tetragonal MgRb3H5 (I4/mcm, No. 140)
functional: r2SCAN meta-GGA
highest polar LO phonon frequency: 1311 cm⁻¹

orthorhombic LuNaCl4 (Pbcn, No. 60)
functional: r2SCAN+rVV10
max. phonon frequency: 305 cm⁻¹
highest zone-centre LO frequency: 305 cm⁻¹
mean vibrational frequency: 152 cm⁻¹
first-moment Debye temperature: 292 K
max. phononic bandgap width: 0 cm⁻¹
zero-point vibrational energy (ZPVE): 28.3 meV per atom

SrCrO4 (I41/a), holes
functional: r2SCAN + SOC
thermopower S with 1e+18 carriers/cm³ at room temperature: 744 μV K⁻¹
thermopower S with 1e+19 carriers/cm³ at room temperature: 545 μV K⁻¹
thermopower S with 1e+20 carriers/cm³ at room temperature: 348 μV K⁻¹
thermopower S with 1e+21 carriers/cm³ at room temperature: 159 μV K⁻¹

triclinic NbMnO3 (P-1, No. 2), T = 600 K
functional: r2SCAN+U
cubic anharmonic force as a percentage of the harmonic force at classical thermal displacements: 22
percent of heat-carrying phonon scattering due to four-phonon processes: 12
coherences' conductivity κ_C as a percentage of total lattice thermal conductivity: 15

monoclinic CoSbP (P21/c, No. 14), holes
functional: r2SCAN + SOC
remark: The undoped crystal's own electrons and holes change the coefficient by 10 μV/K or more up to 10¹⁸ per cm³ at 300 K, up to 10¹⁹ at 600 K and up to 10²⁰ at 900 K, and the second set's often at heavier doping and lower temperature too. Those values hang on the gap, and on giving electrons and holes the same relaxation time. r2SCAN usually makes a gap too narrow. HSE06 gives these bands a gap of 0.28 eV
maximum PF/τ at 600 K with a Seebeck coefficient of at least 100 μV/K in magnitude: 24 ×10¹⁰ W/(m K² s)

monoclinic VOF (P21, No. 4)
functional: r2SCAN+U
rms atomic displacement of vanadium per Cartesian direction at 0 K: 0.038 Å
rms atomic displacement of oxygen per Cartesian direction at 0 K: 0.054 Å
rms atomic displacement of fluorine per Cartesian direction at 0 K: 0.058 Å

orthorhombic BiSbTe (Pnma, No. 62)
functional: r2SCAN+rVV10
remark: may be too low, without LO-TO splitting
max. phonon frequency: 173 cm⁻¹

trigonal MgAs2O6 (P-31m, No. 162)
functional: r2SCAN meta-GGA
highest polar LO phonon frequency: 793 cm⁻¹

rhombohedral YCaAsSe (R3m, No. 160)
functional: r2SCAN+rVV10
max. phonon frequency: 265 cm⁻¹
highest zone-centre LO frequency: 265 cm⁻¹
mean vibrational frequency: 154 cm⁻¹
first-moment Debye temperature: 295 K
max. phononic bandgap width: 0 cm⁻¹
zero-point vibrational energy (ZPVE): 28.6 meV per atom

monoclinic Hg2SrO2Cl2 (P21/c, No. 14), T = 600 K
functional: r2SCAN meta-GGA
cubic anharmonic force as a percentage of the harmonic force at classical thermal displacements: 27
percent of heat-carrying phonon scattering due to four-phonon processes: 16
coherences' conductivity κ_C as a percentage of total lattice thermal conductivity: 37

monoclinic CaBa5Te6 (C2/m, No. 12)
functional: r2SCAN+rVV10 and r2SCAN
frequency of the most intense IR-active phonon: 110 cm⁻¹
IR intensity of the most intense mode: 296 km/mol
IR intensity summed over all modes: 1977 km/mol
highest polar LO phonon frequency: 162 cm⁻¹

orthorhombic BaSbO2Cl (Cmcm, No. 63)
functional: r2SCAN meta-GGA
remark: without LO-TO splitting
highest-frequency Γ mode without LO–TO splitting: 595 cm⁻¹